HfO₂(-111) (monoclinic, clean surface), surface Hf atom (bonded to 6 O, and to Cl of the adsorbate; 1.4 Å below the adsorbate-free surface's top heavy atom) beside intact adsorbed SiMe3Cl, coverage 0.76 per nm² by PBEsol ΔSCF on r2SCAN+rVV10 geometries (remark: its lab check passed, but had no case like this; its calibration, in a metal, may not carry over; at best metastable, as a reacted form is lower; less sure for a transition metal in a compound) → Hf 4f7/2 core-level binding energy (CLBE, from the surface's pre-adsorption vacuum level, aligned to one measured peak) 21.40 eV